Computed values

Calculations on TiTaSi4 [F222] with HSE06 yield a density of electronic states g(E) within roughly 0.2 eV on either side of the Fermi level of 0.204 states/eV per atom. With MACE-MPA-0 (machine-learned potential), we obtain for Cd<sub>3</sub>HgSTe<sub>3</sub> [P3m1] a formation enthalpy of -0.4 eV per atom. Calculations on stannite SnCdCu<sub>2</sub>Te<sub>4</sub> (+0.8% uniaxial strain parallel to [001]) with revPBE0 yield a calculated minimum direct energy gap of 1.364 eV, a ΔE vs. the undeformed cell of 0.212 meV atom⁻¹ and a σ<sub>uniaxial</sub> (tensile > 0) of 0.274 GPa. Calculations on ordered In<sub>0.5</sub>Al<sub>1.5</sub>O<sub>3</sub> [Cm] with SevenNet-0 (machine-learned potential) yield a mean atomic volume of 11 Å³/atom.